DFT results

Formula	Case	Theory	Remark	Result
reaction [Ru(H2O)6]³⁺ + NH2OH ⇌ [Ru(NH2OH)(H2O)5]³⁺ + H2O in aqueous solution	ligand, in any protonation state: hydroxylamine	ωB97M-V/SMD//B3LYP-D4 with no outer waters	this method missed its lab check; the method's mean absolute error on like measurements is 8.1 log units	log10 of the binding constant at 25 °C 9.9; standard Gibbs energy of reaction at 25 °C -56.8 kJ/mol
addition of NH3 to [Cu(NH3)3(H2O)2]²⁺ to form [Cu(NH3)4(H2O)2]²⁺ in aqueous solution	-	ωB97M-V/C-PCM//B3LYP-D4 with no outer waters	the same calculation in ωB97M-V/SMD missed its lab check	log10 of the binding constant at 25 °C 5.5